Within linear response in PBEsol, hexagonal NaPd₃Sb₂ (#183) is found to have a dimensionless e-ph coupling constant of 0.56.